Calculated properties

According to binary-encounter-Bethe (BEB) theory on G0W0 levels//ωB97X-D3(BJ), gaseous Ta(CH2Ph)Cl4 (name: (benzyl)tetrachlorotantalum) (remark: not checked against measurements) has an electron-impact TICS at 70 eV of 35.1 Å², an electron-impact TICS at 100 eV of 33.7 Å², an electron-impact TICS at 200 eV of 26.2 Å², an electron-impact TICS at 500 eV of 15.1 Å² and an electron-impact TICS at 1000 eV of 9.10 Å².

According to binary-encounter-Bethe (BEB) theory on G0W0 levels//ωB97X-D3(BJ), gaseous OsO2 (name: osmium dioxide) (remark: not checked against measurements) has an electron-impact TICS at 70 eV of 8.21 Å², an electron-impact TICS at 100 eV of 8.27 Å², an electron-impact TICS at 200 eV of 6.97 Å², an electron-impact TICS at 500 eV of 4.32 Å² and an electron-impact TICS at 1000 eV of 2.68 Å².

According to binary-encounter-Bethe (BEB) theory on G0W0 levels//ωB97X-D3(BJ), gaseous RuHCl3 (name: trichlorohydridoruthenium) (remark: not checked against measurements; a ground state's spin is unsure) has an electron-impact TICS at 70 eV of 16.0 Å², an electron-impact TICS at 100 eV of 15.5 Å², an electron-impact TICS at 200 eV of 12.2 Å², an electron-impact TICS at 500 eV of 7.12 Å² and an electron-impact TICS at 1000 eV of 4.30 Å².